Calculated properties

crystal & system & method & remark & thermodynamic transition level ε(0/-1) relative to the 4H-SiC valence band maximum [eV] \\
\hline
carbon dangling bond back-bonded to three silicon atoms near the interface of SiO2 on the polar basal faces of 4H-SiC (model #2) & 0.9 Å inside 4H-SiC from interface 2, SiO2/4H-SiC on the (000-1) C face & HISS & one site in one model; the same calculation in HSE06 failed its lab check & 2.20 \\